Calculations on an O atom (bonded to 1 In, 1 Ga and 2 Zn; 2.92 Å from the defect) at an O vacancy (charge 0; the missing O was bonded to 3 In and 1 Zn; nearest metals In at 1.5 Å, In at 2.0 Å, In at 2.4 Å, Zn at 2.5 Å and Zn at 3.1 Å) in amorphous InGaZnO4 with r²SCAN (remark: not checked against measurements; a learned potential made the glass; with the core hole its sign may differ) yield an initial-state O 1s core-level binding energy shift relative to the O average in the defect-free film of 0.44 eV and an initial-state O 1s core-level binding energy shift relative to the same atom in the defect-free structure of 0.23 eV.

With rev-vdW-DF2//r2SCAN+rVV10, we obtain for the etch step (*O)2Si(OH)2 + H2O(g) + NH3(g) → (*O)Si(OH)3 + *OH + NH3(g) (H2O breaking the Si-O back bond, with NH3 as the proton's relay) on α-quartz SiO2(0001) with 9.7 geminal silanols per nm² (1.44 nm² cell) (remark: not checked against measurements) a ΔE_ads of the co-adsorbed reactant pair (negative if favorable) of -1.11 eV, an E_rxn (non-interacting products minus non-interacting reactants) of 0.58 eV, a reaction energy from separated reactants to separated products at the most favorable site found of 0.16 eV and a final-state energy relative to the separated reactants (products still adsorbed) of 0.19 eV.